Computed values

At the r2SCAN level, Mg on Ga's site next to N on O's site in beta-Ga2O3 in C2/m (charge +3, at a 6-fold site of Ga and a 3-fold site of O, C1 symmetry, local vibrational mode: the 2nd highest of 2, an asymmetric O-N-O stretch) (remark: its lab check passed, but had no case like this) shows a harmonic wavenumber shift Δν for ¹⁵N-for-¹⁴N substitution at the defect's nitrogen atom of -20.2 cm⁻¹.
At the r2SCAN level, P on N's site next to interstitial N in wurtzite GaN in P63mc (charge +1, C1 symmetry, local vibrational mode: the 4th highest of 6 found about its light atoms, mostly of atoms other than the defect's P and N, in a phonon gap) (remark: its lab check passed, but had no case like this) shows a harmonic ¹⁴N → ¹⁵N isotope shift for an N atom 1.78 Å from the defect P atom of -9.0 cm⁻¹.
At the r2SCAN level, the H-H pair (Hᵢ–Hᵢ) in 3C-SiC (3C polytype, charge 0, Cs symmetry, local vibrational mode: the 3rd highest of 5, a bend or wag of H across its bond to Si) shows an isotope shift of the harmonic frequency on replacing both H atoms of the defect with D of -360.3 cm⁻¹ and a harmonic H/D frequency ratio with both H atoms of the defect replaced by D of 1.346.
According to r2SCAN, the N-C pair (NO–CO) in HfZrO₄ (hafnium zirconium oxide) in Pc (polar orthorhombic phase, Hf and Zr in alternate (001) planes, charge +3, at a 4-fold site of O and a 3-fold site of O, C1 symmetry, local vibrational mode: the 2nd highest of 3, mainly a stretch of O-C) (remark: its lab check passed, but had no case like this; the structure may be metastable in r2SCAN) has a harmonic wavenumber shift Δν for ¹⁵N-for-¹⁴N substitution at the defect's nitrogen atom of -0.7 cm⁻¹, a change in harmonic wavenumber when the defect's carbon-12 atom is replaced by carbon-13 of -27.9 cm⁻¹ and a harmonic wavenumber shift Δν for ¹⁸O-for-¹⁶O substitution at one oxygen atom 1.37 Å from the defect's carbon of -15.7 cm⁻¹.
At the r2SCAN level, Ge on Zr's site next to N on O's site in monoclinic ZrO2 in P21/c (charge +4, at a 3-fold site of O, C1 symmetry, local vibrational mode: the 2nd highest of 2, mainly a stretch of O-N) (remark: its lab check passed, but had no case like this) shows a harmonic wavenumber shift Δν for ¹⁵N-for-¹⁴N substitution at the defect's nitrogen atom of -22.0 cm⁻¹ and a harmonic wavenumber shift Δν for ¹⁸O-for-¹⁶O substitution at one oxygen atom 1.35 Å from the defect's nitrogen of -17.1 cm⁻¹.